Calculated properties

Crystal  Space group  Method  Volume [A^3/atom]
Li2FeO2  Immm, No. 71  PBEsol  9.3
WGeSn  C2/m  r2SCAN  17.3